compound; system; method; shortest interfacial C–Mo bond, adsorbate C to surface Mo [Å]; longest intra-adsorbate C-C bond length [Å]
1,3-CHD on Mo(110) with 2.9 preadsorbed (CH3)3CN per nm²; 1.75 nm² cell, chd: 1,3-cyclohexadiene; rev-vdW-DF2; 2.19; 1.53